First-principles data

Calculations on Pnma NiSi(010) ∥ TaN(0001) (WC-type, Ta-terminated) coincidence interface with C on an Si site (ground-state solute site, one solute per 1.42 nm² of interface, lattice-matched at 5:19 surface cells with a 7.4° twist, TaN strained by 3.5% and -3%) with DFT-r2SCAN (remark: an idealized interface, with no sites tried inside the TaN) yield a nearest Si neighbour distance from the C solute of 1.89 Å, a nearest Ta neighbour distance from the C solute of 2.15 Å, a Bader charge of solute C of -2.29 e and a V_Voronoi of the C solute of 11.3 Å³.